Computed values

hexagonal BaNi3Cu2 intermetallic (space group P6/mmm, hexagonal) / DFT-PBEsol / formation energy from the elements: 0.04 eV atom⁻¹
SrRhGe3 (space group I4mm) / SevenNet-0 (machine-learned potential) / formation energy from the elements: -0.60 eV atom⁻¹
trigonal AlAgSeS (space group P3m1, trigonal) / rMS-RPBEl / formation energy from the elements: -0.54 eV atom⁻¹
monoclinic Ga2Al4PNAs4 (space group Cm, monoclinic) / LAK (remark: doubtful: it includes the strain energy of another functional's geometry) / formation energy from the elements: -0.54 eV atom⁻¹
monoclinic Ba2CaSnSe3S (space group Pm, monoclinic) / DFT-HSE06 / formation energy from the elements: -1.76 eV atom⁻¹
CsAuO2 (space group Cmcm) / DFT-r2SCAN / formation energy from the elements: -0.90 eV atom⁻¹
ZrRh3B (space group Pm-3m) / MACE-MPA-0 (machine-learned potential) / formation energy from the elements: -0.75 eV atom⁻¹
LiZrPtGa (space group F-43m) / DFT-PBEsol / formation energy from the elements: -0.86 eV atom⁻¹
tetragonal BaYNO (space group P4/mmm, tetragonal) / TM / formation energy from the elements: -1.87 eV atom⁻¹
LaAgOSe (space group P4/nmm) / DFT-r2SCAN / formation energy from the elements: -2.25 eV atom⁻¹
monoclinic sodium indium chloride Na2In3Cl5 (space group C2/m, monoclinic) / mBEEF (remark: doubtful: it includes the strain energy of another functional's geometry) / formation energy from the elements: -1.34 eV atom⁻¹
monoclinic Ag2CdGeSe3Te (space group Cm, monoclinic) / DFT-HSE06 / formation energy from the elements: -0.37 eV atom⁻¹